Calculated properties

gallium arsenide, Be-H pair (Be(Ga)–H(i)), charge 0, C3v symmetry, local vibrational mode: the highest of 4, mainly a stretch of As-H by PBEsol at r2SCAN's lattice (remark: rough, as the stretch pulls hard on its neighbours) → harmonic wavenumber (64-site cell, one k-point) 1923 cm-1
bare Ru(0001), band of the antisymmetric deformation of CH3 bonded to C (2 modes per cell) at the reacting site after the step EtSH → SEt* + H* (EtSH dissociates at a bond to H), 1.0 nm² cell by GGA-PBEsol (remark: such values missed their lab check in r2SCAN+rVV10; the product may have lower forms) → harmonic wavenumber (intensity-weighted mean) 1414 cm-1
hydroxylated monoclinic HfO2(-111) slab carrying 2.3 bridging and 2.3 terminal OH groups per square nanometer, band of the Si-O stretch of O bonded to Hf and Si (one mode per cell) at the reacting site after the step O-H* + SiMe2(NMe2)2 → O-SiMe2(NMe2)* + HNMe2, in-plane cell area of 1.3 nm² by GGA-PBEsol (remark: such values missed their lab check in r2SCAN+rVV10; the product may have lower forms) → harmonic wavenumber 922 cm-1
gaseous GaH2I, name: dihydridoiodogallium by ωB97X-D3(BJ) → harmonic wavenumber (mode 1 of 6 in ascending order) 267 cm-1, harmonic wavenumber (mode 2 of 6 in ascending order) 477 cm-1, harmonic wavenumber (mode 3 of 6 in ascending order) 605 cm-1, harmonic wavenumber (mode 4 of 6 in ascending order) 744 cm-1, harmonic wavenumber (mode 5 of 6 in ascending order) 2043 cm-1, harmonic wavenumber (mode 6 of 6 in ascending order) 2047 cm-1
otherwise clean Si(001)-2×1, band of the rock of SiH2 bonded to Ge and Si (mixed with the motion of the slab's own bonds; one mode per cell) at the reacting site before the step SiH2* → SiH* + H* (bridging neighbouring atoms of two dimers in one row (Si and Ge)), 2.4 nm² cell by rev-vdW-DF2 → harmonic wavenumber 391 cm-1
α-cristobalite SiO2(101) surface with 4.9 single silanol groups per nm², gain peak (mostly the O-H stretch of hydrogen-bonded OH bonded to Mo and Si) in the infrared difference spectrum (after less before, reacting groups only, field normal to the surface, 20 cm-1 line width) of the step Mo(CO)6 → Mo(CO)5* + CO, in-plane cell area of 1.6 nm² by r2SCAN+rVV10 (remark: such values missed their lab check in r2SCAN+rVV10; the product may have lower forms) → harmonic wavenumber 3531 cm-1
4H-silicon carbide, P-N pair (P(Si)–N(i)), 4H polytype, charge 0, Cs symmetry, local vibrational mode: the 2nd highest of 3 by PBEsol at r2SCAN's lattice (remark: may lie within the host's longitudinal optical band) → harmonic wavenumber 984 cm-1
β-Si3N4(0001) surface terminated with 6.0 NH2 and 6.0 NH per nm², band of the wag of CH2 bonded to C and Si (mixed with the rock of CH3 bonded to C; one mode per cell) at the reacting site after the step N-H* + Si(nPr)Cl3 → N-Si(nPr)Cl2* + HCl, in-plane cell area of 1.5 nm² by r2SCAN+rVV10 (remark: such values missed their lab check in r2SCAN+rVV10; the product may have lower forms) → harmonic wavenumber 1211 cm-1, harmonic wavenumber with D in place of H 1007 cm-1
gallium nitride, Mn-H pair (Mn(Ga)–H(i)), charge 0, C3v symmetry, local vibrational mode: the highest of 3, mainly a stretch of N-H by RPBE at r2SCAN's lattice → harmonic wavenumber 3321 cm-1
sapphire (alumina), F-H pair (F(O)–H(i)), charge -2, C1 symmetry, local vibrational mode: the 2nd highest of 3, a bend or wag of H across its bonds to Al and Al by HSE06 at r2SCAN's lattice → harmonic wavenumber (80-site cell, one k-point) 1360 cm-1
amorphous Si2N2O at surface coverages of 1.7 nm⁻² for NH2, 3.4 nm⁻² for OH and 3.4 nm⁻² for NH, band of the O-H stretch of hydrogen-bonded OH bonded to Si (mixed with the N-H stretch of hydrogen-bonded NH bonded to two Si; the lower in wavenumber of 2 such; one mode per cell), in-plane cell area of 1.2 nm² by r2SCAN+rVV10 (remark: such values missed their lab check in r2SCAN+rVV10; one small patch, and a learned potential made the glass) → harmonic wavenumber 3576 cm-1, harmonic wavenumber with D in place of H 2604 cm-1
gaseous OsBr2⁺, sextet, cation of: osmium dibromide by ωB97X-D3(BJ) → harmonic wavenumber (mode 1 of 3 in ascending order) 48 cm-1, harmonic wavenumber (mode 2 of 3 in ascending order) 288 cm-1, harmonic wavenumber (mode 3 of 3 in ascending order) 341 cm-1
2H-molybdenum disulfide, H interstitial defect (H(i)), 2H polytype, at the measured lattice, charge 0, Cs symmetry, local vibrational mode: the 3rd highest of 3, a bend or wag of H across its bond to S by HSE → harmonic wavenumber 566 cm-1
amorphous InGaZnO4 with 6.9 OH per nm², band of the O-H stretch of OH bonded to two Zn (the higher in wavenumber of 2 such; one mode per cell), 1.2 nm² cell by r2SCAN+rVV10 (remark: such values missed their lab check in r2SCAN+rVV10; one small patch, and a learned potential made the glass) → harmonic wavenumber 3808 cm-1, anharmonic wavenumber (Morse estimate) 3620 cm-1, harmonic wavenumber with D in place of H 2772 cm-1
AlN(10-10) with NH2 and H coadsorbed one per site on all first-layer Al and N atoms respectively, band of the Al-N stretch of NH2 bonded to Al (mixed with the motion of the slab's own bonds; 2 modes per cell) at the reacting site before the step N-H* + HfCl4 → N-HfCl3* + HCl, in-plane cell area of 0.9 nm² by r2SCAN+rVV10 → harmonic wavenumber (intensity-weighted mean) 715 cm-1, harmonic wavenumber with D in place of H 692 cm-1
beta-Ga2O3 [C2/m], interstitial H, charge +1, Cs symmetry, local vibrational mode: the 2nd highest of 3, a bend or wag of H across its bond to O by r²SCAN → harmonic wavenumber 1395 cm-1, harmonic wavenumber (D in place of the defect's H) 1008 cm-1, harmonic wavenumber (¹⁸O in place of ¹⁶O at an O 1.06 Å from the defect's H) 1393 cm-1
cubic diamond (carbon), B-H pair (B(C)–H(i)), charge 0, C1 but nearly Cs symmetry, local vibrational mode: the 3rd highest of 3 by RPBE at r2SCAN's lattice → harmonic wavenumber 1380 cm-1
Ge(100)-(2×1), with one H on each dimer atom, band of the umbrella of CH3 bonded to C (mixed with the wag of CH2 bonded to C and N; 3 modes per cell) at the reacting site after the step Ge-H* + Hf(NEtMe)4 → Ge-Hf(NEtMe)3* + HNEtMe, 1.3 nm² cell by rev-vdW-DF2 (remark: the product may have lower forms) → harmonic wavenumber (intensity-weighted mean) 1357 cm-1
ordered Hf0.5Zr0.5O2 [Pc, no. 7], H-O pair (H(i)–O(i)), polar orthorhombic phase, Hf and Zr in alternate (001) planes, charge -3, C1 symmetry, local vibrational mode: the 4th highest of 4, mostly of atoms other than the defect's H and O by r²SCAN (remark: its lab check passed, but had no case like this; may lie within the host's longitudinal optical band) → harmonic wavenumber 799 cm-1, harmonic wavenumber (¹⁸O in place of ¹⁶O at the defect's O) 797 cm-1
zinc oxide, Ag-H pair (Ag(Zn)–H(i)), charge 0, Cs symmetry, local vibrational mode: the 2nd highest of 4, a bend or wag of H across its bond to O by PBEsol at r2SCAN's lattice → harmonic wavenumber 737 cm-1
gaseous SeOCl⁻, triplet, anion of: chlorooxoselenium by ωB97X-D3(BJ) (remark: a ground state's spin is unsure) → harmonic wavenumber (mode 1 of 4 in ascending order) 63 cm-1, harmonic wavenumber (mode 2 of 4 in ascending order) 66 cm-1, harmonic wavenumber (mode 3 of 4 in ascending order) 146 cm-1, harmonic wavenumber (mode 4 of 4 in ascending order) 920 cm-1